| Compound | Symmetry | Theory | Theoretical band gap [eV] |
|---|---|---|---|
| Fe3N2 | R-3c | HSE06 | 0.0 |
| Ru2CeAs2 | I4/mmm, tetragonal | HSE06 | 0.0 |